DFT results

At the DFT (r2SCAN) level, CaNbO3(OH) (Pc) shows an E_form of -2.73 eV/atom.
At the r2SCAN+rVV10 level, Tl3(CO3)F (R3m) shows an E_form of -1.36 eV/atom.